Calculated properties

## K4IBr2Cl (space group I4/mmm)
PET-OMat-S (machine-learned potential) results
remark: doubtful: the cell and its end members may not have kept one structure
energy of mixing from K4Br3Cl and K4I3Cl in the Im-3m structure: 9.888 meV/atom